{"formula": "gas-phase reaction ZrCl3(NiPr2) → ZrCl3 + NiPr2", "xc": "PBE0-D3(BJ)", "interatomic distance from zirconium to the nitrogen atom of the leaving ligand in the reactant [Å]": 1.967, "Σ(Wiberg-Mayer bond orders) to the leaving ligand": 1.16, "relaxed force constant of the cleaved bond, before cleavage [N/m]": 367, "Σq_Bader over the atoms of the leaving ligand, reactant state [e]": -0.41, "electronic dissociation energy to frozen fragments [kJ mol⁻¹]": 422}
{"formula": "gas-phase reaction Zr(NHtBu)(NMe2)3 → Zr(NMe2)3 + NHtBu", "xc": "PBE0-D3(BJ)", "interatomic distance from zirconium to the nitrogen atom of the leaving ligand in the reactant [Å]": 2.055, "Σ(Wiberg-Mayer bond orders) to the leaving ligand": 0.99, "relaxed force constant of the cleaved bond, before cleavage [N/m]": 269, "Σq_Bader over the atoms of the leaving ligand, reactant state [e]": -0.60, "electronic dissociation energy to frozen fragments [kJ mol⁻¹]": 421}
{"formula": "gas-phase reaction Zr(NMe2)3(NSi2H6) → Zr(NMe2)3 + NSi2H6", "case": "NSi2H6: disilylamido", "xc": "PBE0-D3(BJ)", "interatomic distance from zirconium to the nitrogen atom of the leaving ligand in the reactant [Å]": 2.117, "Σ(Wiberg-Mayer bond orders) to the leaving ligand": 0.73, "relaxed force constant of the cleaved bond, before cleavage [N/m]": 201, "Σq_Bader over the atoms of the leaving ligand, reactant state [e]": -0.70, "electronic dissociation energy to frozen fragments [kJ mol⁻¹]": 492}